compound	space group	case	method	result	experimental value
tetragonal ordered BeTe0.5S0.5	P-4m2, tetragonal	-	PBEsol	mass per unit volume 4.116 g/cc; mean distance to the closest neighbouring atom 2.218 angstrom; mean bond length at the Te site for 4-fold coordination 2.379 angstrom; mean bond length at the S site for 4-fold coordination 2.164 angstrom	-
NaCl-type CaS	-	+0.75% biaxial strain in the (001) plane	PBEsol	mass per unit volume 2.650 g/cc; mean distance to the closest neighbouring atom 2.809 angstrom; distance from sulfur to the closest atom in its first coordination shell 2.809 angstrom; longest S–neighbour distance in the first coordination sphere 2.837 angstrom; out-of-plane strain normal to (001) -0.248 %	unstrained CaS (NaCl type, Fm-3m): density = 2.594 g/cm³ (powder, 299 K, X-ray diffraction)
fcc Ir	Fm-3m	-1.5% biaxial strain in the (001) plane	PBEsol	mass per unit volume 23.14 g/cc; mean distance to the closest neighbouring atom 2.668 angstrom; distance from iridium to the closest atom in its first coordination shell 2.668 angstrom; longest Ir–neighbour distance in the first coordination sphere 2.704 angstrom; out-of-plane strain normal to (001) 1.184 %	unstrained Ir (ccp, Fm-3m): density = 22.65 g/cm³ (293 K)
cubic ordered Sr0.75Ca0.25S	Pm-3m, cubic	-	PBEsol	mass per unit volume 3.496 g/cc; mean distance to the closest neighbouring atom 2.947 angstrom; lattice parameter a 5.894 angstrom; mean bond length at the Sr site for 6-fold coordination 2.947 angstrom; mean bond length at the Ca site for 6-fold coordination 2.947 angstrom	-
tetragonal Ag2YB2C	I4/mmm, tetragonal	-	PBEsol	mass per unit volume 7.011 g/cc; mean distance to the closest neighbouring atom 1.946 angstrom; lattice parameter a 3.735 angstrom; unit-cell parameter c 11.49 angstrom; average Ag-site bond length (4 nearest neighbors) 2.350 angstrom	-
rhombohedral ordered Sc0.5Al0.5N	R-3m, rhombohedral	-	PBEsol	mass per unit volume 4.261 g/cc; mean distance to the closest neighbouring atom 2.111 angstrom; lattice parameter a 3.032 angstrom; unit-cell parameter c 14.68 angstrom; average Al-site bond length (6 nearest neighbors) 2.085 angstrom	-
cubic Au3AgMg4	Im-3m, cubic	-	PBEsol	mass per unit volume 9.546 g/cc; mean distance to the closest neighbouring atom 2.822 angstrom; lattice parameter a 6.518 angstrom; mean bond length at the Ag site for 8-fold coordination 2.822 angstrom; mean bond length at the Au site for 8-fold coordination 2.822 angstrom	-
cubic AuCs2SbCl6	Fm-3m, cubic	-	r2SCAN	mass per unit volume 4.341 g/cc; mean distance to the closest neighbouring atom 2.881 angstrom; lattice parameter a 10.69 angstrom; average Au-site bond length (6 nearest neighbors) 2.690 angstrom	-
Al3GaP4	P-43m	-	PBEsol	mass per unit volume 2.796 g/cc; mean distance to the closest neighbouring atom 2.365 angstrom; lattice parameter a 5.464 angstrom; mean bond length at the Ga site for 4-fold coordination 2.364 angstrom; mean bond length at the Al site for 4-fold coordination 2.366 angstrom	-
trigonal Hf2ZrC3	P-3m1, trigonal	-	r2SCAN	mass per unit volume 10.59 g/cc; mean distance to the closest neighbouring atom 2.325 angstrom; lattice parameter a 3.296 angstrom; unit-cell parameter c 8.071 angstrom; average Hf-site bond length (6 nearest neighbors) 2.322 angstrom	-
hexagonal PtRu3	P-6m2, hexagonal	-	PBEsol	mass per unit volume 15.02 g/cc; mean distance to the closest neighbouring atom 2.618 angstrom; lattice parameter a 2.711 angstrom; unit-cell parameter c 8.652 angstrom; average Pt-site bond length (12 nearest neighbors) 2.733 angstrom	-
trigonal Al2WNb3C2	P3m1, trigonal	-	PBEsol	mass per unit volume 8.018 g/cc; mean distance to the closest neighbouring atom 2.314 angstrom; lattice parameter a 3.070 angstrom; unit-cell parameter c 13.72 angstrom; average Nb-site bond length (3 nearest neighbors) 2.166 angstrom	-